DFT results

Sr₃Au₆Sn₅ [#59]
functional: r²SCAN
ρλ along the worst axis: 39.0 ×10⁻¹⁶ Ω m²